MgPb3Se3Te (space group R3m)
functional: mBEEF
hole effective mass (harmonic mean over directions): 0.802 mₑ

Al₃RuMn₂ (space group P4/mmm, No. 123)
functional: MACE-MPA-0 (machine-learned potential)
remark: without LO-TO splitting
highest-frequency Γ mode without LO–TO splitting: 351 cm^-1

CuAgAl2Se2Te2 (space group P1)
functional: SG4
ΔH_f: -0.37 eV/atom

BiPd₄In₄Sb₃ (space group P4̄3m, No. 215)
functional: PBEsol+DMFT
maximum PM-phase persistent d-shell moment: 0.027 μB
largest instantaneous d-electron local moment: 0.690 μB
mass enhancement factor: 1.008

SnZnInLa (space group Pmmm, No. 47)
functional: DFT (PBEsol)
remark: without LO-TO splitting
highest-frequency Γ mode without LO–TO splitting: 162 cm^-1

AlB₃N₄ (space group Cm, No. 8), +1.6% uniaxial deformation along [100], cell otherwise fixed
functional: hybrid DFT (HSE06)
theoretical VBM–CBM gap: 3.92 eV

Zn₂SrGe₂ (space group P3̄m1, No. 164)
functional: r2SCAN+D3(BJ)
remark: doubtful: it includes the strain energy of another functional's geometry
ΔH_f: -0.24 eV/atom

ZnSnN2 (space group R3m)
functional: DFT (r2SCAN)
lowest zone-centre optic mode frequency (negative when imaginary): 95.23 cm^-1
isotropic average of the lattice thermal conductivity tensor at room temperature: 48.40 W/mK
κ_ph(300 K) perpendicular to the c axis: 56.24 W/mK
average lattice thermal conductivity of the isotopically pure crystal at room temperature: 57.15 W/mK